DFT results

Calculations on ScTa5C5 in C2/m with r2SCAN yield a bulk modulus of 279 GPa. With r2SCAN, we obtain for LaHf4N6 in Cmcm a bulk modulus of 221 GPa. With r2SCAN, we obtain for Y3AgN in Pm-3m a bulk modulus of 88 GPa. With r2SCAN, we obtain for Ca7SnN6 in Ibam a bulk modulus of 86 GPa. Calculations on Hf2Mo2C3 in R-3m with r2SCAN yield a bulk modulus of 264 GPa. Calculations on Mg4Cd2N in I41/amd with r2SCAN yield a bulk modulus of 64 GPa. Calculations on LaErO3 in Pnma with r2SCAN yield a bulk modulus of 154 GPa. Calculations on AgCuInGaTe4 in I-4 with r2SCAN+rVV10 yield a bulk modulus of 51 GPa. Calculations on NiCu2 in P-3m1 with PBEsol yield a bulk modulus of 191 GPa. Calculations on SbAsSe3 in Pnma with r2SCAN+rVV10 yield a bulk modulus of 32 GPa. Calculations on Hf2SnO6 in C2/m with r2SCAN+U yield a bulk modulus of 228 GPa. Calculations on ZnNiP2O7 in P21/c with r2SCAN+U yield a bulk modulus of 131 GPa. Calculations on Li3Rh2Ga in Fddd with r2SCAN yield a bulk modulus of 81 GPa. With r2SCAN, we obtain for MgMo3S4 in P-1 a bulk modulus of 93 GPa. With r2SCAN, we obtain for pyrite-type rhodium ditelluride a bulk modulus of 103 GPa. With r2SCAN+D4, we obtain for TbB in R-3m a bulk modulus of 79 GPa.